First-principles data

When UIrCP [P4/nmm] is calculated with r2SCAN, the largest atomic moment is 0.85 μB, the magnetisation is 0.00 T, the size of the spin polarisation at Fermi level is 0.0 % and the lead of parallel spins over the best other order is -6 meV per magnetic atom.
When Na23Tb3Mn10O36 [P1] is calculated with r²SCAN+U (remark: 4f moments left out; the magnetic order is undecided), the largest atomic moment is 2.71 μB and the lead of parallel spins over the best other order is -5 meV per magnetic atom.
We ran r2SCAN on Ti$_{3}$In [Pm-3m, cubic] and found that its largest atomic moment is 1.25 μB, its magnetisation is 0.72 T, its size of the spin polarisation at Fermi level is 27 % and its lead of parallel spins over the best other order is 22.8 meV per magnetic atom.
When LiFe2Cl5 [I41/amd] is calculated with r²SCAN+U, the largest atomic moment is 3.62 μB, the magnetisation is 0.00 T and the lead of parallel spins over the best other order is -5 meV per magnetic atom.
When TaNF [C2, monoclinic] is calculated with r2SCAN (remark: the magnetic order is undecided), the largest atomic moment is 0.37 μB, the magnetisation is 0.00 T and the size of the spin polarisation at Fermi level is 0.0 %.
We ran r²SCAN+U on LiFe2WO6 [Fdd2] and found that its largest atomic moment is 3.94 μB and its lead of parallel spins over the best other order is -14.3 meV per magnetic atom.
When Tl-2223 (Tl$_{2}$Ba$_{2}$Ca$_{2}$Cu$_{3}$O$_{10}$) is calculated with r2SCAN, the largest atomic moment is 0.45 μB, the magnetisation is 0.00 T, the size of the spin polarisation at Fermi level is 0.0 % and the lead of parallel spins over the best other order is -27 meV per magnetic atom.
We ran r2SCAN on NdMnNi$_{3}$B [P6/mmm, hexagonal] (remark: 4f moments left out; the magnetic order is undecided) and found that its largest atomic moment is 3.67 μB, its magnetisation is 0.62 T, its size of the spin polarisation at Fermi level is 12 % and its lead of parallel spins over the best other order is 1 meV per magnetic atom.